With PBE+D3(BJ), we obtain for InGa2B2N5 (#119) a volume of 9.7 Å³/atom.

Calculations on TiV3O8 (#10) (ε_biax = +1% in the (001) plane) with SevenNet-0 (machine-learned potential) yield a volume of 10.5 Å³/atom.